Simulation summary

With a mean-field microkinetic model on r2SCAN+rVV10//rev-vdW-DF2 (worse than guessing on published processes), we obtain for the Mo(N(CH₃)₂)4/purge/SiH(CH₃)₃/purge sequence for thermal ALD of Mo on Mo(110) (doses: 10 Pa for 2 s then 100 Pa for 10 s, with 5 s purges) (remark: this model missed its lab check; the model has no sink for the precursor's carbon, so any that stays limits growth; saturation is unsure, as dense layers rebuild the surface; no growth of Mo, with solid C favoured; that may be false, as this functional puts deposition too far uphill) a net Mo growth per cycle (100 °C) of 0.00 atoms/nm², a net Mo growth per cycle (200 °C) of 0.00 atoms/nm², a net Mo growth per cycle (300 °C) of 0.00 atoms/nm² and a net Mo growth per cycle (400 °C) of 0.00 atoms/nm².